Calculated properties

Q: What does PBEsol give for ordered CaS₀.₅Te₀.₅ in R-3m?
A: The single-crystal elastic constant C33 is 82.70 GPa, the single-crystal elastic constant C44 is 39.83 GPa, the Poisson's ratio (Hill) is 0.232, the polycrystalline P-wave velocity is 4.960 km/s, the isotropic aggregate V_S is 2.930 km/s and the elastic-constant Debye temperature T_D is 323.9 K.

Q: What does HSE12 give for YSc2InN in P4/mmm?
A: The single-crystal elastic constant C33 is 227.0 GPa, the single-crystal elastic constant C44 is 79.42 GPa, the Poisson's ratio (Hill) is 0.189, the polycrystalline P-wave velocity is 6.417 km/s, the isotropic aggregate V_S is 3.973 km/s and the elastic-constant Debye temperature T_D is 487.9 K.